{"compound": "LaYO4", "space_group": "Cm", "method": "HISS", "remark": "doubtful: the k-points may have missed a band edge, or a crossing of bands", "theoretical minimum direct band gap [eV]": 6.584}
{"compound": "monoclinic ZrSSe", "space_group": "P2/m, no. 10", "system": "isolated sheet, 4 layers", "method": "rVV10", "electron band mass [m_0]": 0.40}
{"compound": "L12 PtCu3", "system": "Pb_Cu defect, 1 in 24", "method": "GGA-PBEsol", "density of states within about 0.4 eV of the Fermi energy [states/eV per atom]": 0.353}
{"compound": "tetragonal Ba4InO(001) surface", "space_group": "I4_1/a, no. 88", "system": "9.0 Å film", "method": "SevenNet-0 (machine-learned potential)", "surface energy σ [J m⁻²]": 0.12}
{"compound": "B2 TiRu", "space_group": "Pm-3m", "method": "EV93", "density of states within about 0.4 eV of the Fermi energy [states/eV per atom]": 0.282}
{"compound": "orthorhombic plutonium (Pu)", "space_group": "Fddd, no. 70", "system": "(010) surface, 9.7 Å film", "method": "r²SCAN+SOC", "density of states within about 0.2 eV of the Fermi energy [states/eV per atom]": 2.312}
{"compound": "orthorhombic TiV3(001) surface", "space_group": "Cmcm, no. 63", "system": "10.5 Å film", "method": "r²SCAN+rVV10", "vacuum work function [eV]": 4.68}
{"compound": "monoclinic Zn3In2Ge3N8", "space_group": "Pm, no. 6", "system": "C_N defect (site 2 of 8), 1 in 16", "method": "SevenNet-0+D3(BJ) (machine-learned potential)", "ΔE_sub [eV]": 1.87}
{"compound": "orthorhombic Ti12In3Sn", "space_group": "Pmmm, no. 47", "system": "Zn_In defect (site 1 of 2), 1 in 6", "method": "r²SCAN", "lattice parameter a [Å]": 5.205, "unit-cell parameter b [Å]": 5.211, "cell parameter along the c axis [Å]": 10.43, "average of the 12 shortest interatomic distances from the doping site [Å]": 2.839, "relative change in volume per atom [%]": -1.325}
{"compound": "V2W", "space_group": "P63/mmc", "system": "(10-10) surface, 12.7 Å film", "method": "r²SCAN+SOC", "surface energy σ [J m⁻²]": 3.14}
{"compound": "YTl2InBr6", "space_group": "R3", "system": "Pb substituting for Tl (site 2 of 2), 1 in 6", "method": "GGA-PBEsol", "lattice parameter a [Å]": 8.115, "cell parameter along the c axis [Å]": 18.65, "average of the 6 shortest interatomic distances from the doping site [Å]": 3.141, "relative change in volume per atom [%]": -4.141}
{"compound": "orthorhombic Cd4HgS4Te(100) surface", "space_group": "Imm2, no. 44", "system": "8.5 Å film", "method": "GGA-PBEsol", "electron affinity χ [eV]": 4.42}